DFT results

O on N's site with added H near the interface of Al2O3 on GaN(0001), 6.2 Å inside GaN from interface 2, Al2O3/GaN on the (000-1) N face
functional: HSE06 hybrid DFT
remark: one site in one model; the passivant doesn't stay bonded at the defect; not checked against measurements
E_B for H relative to H_i 5.1 Å into GaN (E_F at GaN VBM, E_B > 0 bound): -0.33 eV
binding energy of H (positive for bound) referenced to the H interstitial 5.1 Å deep in GaN, E_F at midgap of GaN: -0.33 eV
ΔE_b (positive if bound) with respect to H_i 5.1 Å deep in the GaN, E_F = E_CBM(GaN): 0.89 eV